Task: estimate the scalar-relativistic r²SCAN result for an isolated pair of neutral Zr and Pt atoms (lowest electronic state found, relative to the separate atoms) (remark: not checked against measurements).
Answer: potential energy of interaction with the atoms 0.8 Å apart 660.2 eV, potential energy of interaction with the atoms 0.9 Å apart 394.2 eV and potential energy of interaction with the atoms 1 Å apart 237.8 eV

Task: estimate the scalar-relativistic LDA result for the isolated neutral Zn–Ta diatomic system (lowest electronic state found, relative to the separate atoms) (remark: not checked against measurements).
Answer: potential energy of interaction with the atoms 0.35 Å apart 7703.7 eV, potential energy of interaction with the atoms 0.4 Å apart 5185.7 eV, potential energy of interaction with the atoms 0.45 Å apart 3619.6 eV, potential energy of interaction with the atoms 0.5 Å apart 2595.4 eV, potential energy of interaction with the atoms 0.6 Å apart 1384.3 eV and potential energy of interaction with the atoms 0.7 Å apart 750.8 eV

Q: What does scalar-relativistic LDA give for an isolated pair of neutral Zn and Cd atoms (lowest electronic state found, relative to the separate atoms) (remark: not checked against measurements)?
A: The potential energy of interaction with the atoms 0.35 Å apart is 5990.6 eV, the potential energy of interaction with the atoms 0.4 Å apart is 4176.7 eV, the potential energy of interaction with the atoms 0.45 Å apart is 3013.4 eV, the potential energy of interaction with the atoms 0.5 Å apart is 2153.8 eV, the potential energy of interaction with the atoms 0.6 Å apart is 1139.6 eV and the potential energy of interaction with the atoms 0.7 Å apart is 656.4 eV.

Q: What does scalar-relativistic r²SCAN give for the isolated neutral Sr–Os diatomic system (lowest electronic state found, relative to the separate atoms) (remark: not checked against measurements; lacks spin-orbit coupling, which matters here)?
A: The potential energy of interaction with the atoms 1.8 Å apart is 2.898 eV, the potential energy of interaction with the atoms 2 Å apart is -0.340 eV and the potential energy of interaction with the atoms 2.2 Å apart is -1.377 eV.